the O-doped Ru (10$\bar{1}$1) grain boundary (dopant at interstitial position 1, cell enlarged 3-fold) was studied in r2SCAN, where its segregation energy per defect equals -0.688 eV, its boundary energy equals 0.292 J/m², its excess volume equals 0.232 Å and its specific resistance equals 0.4931 fΩ m².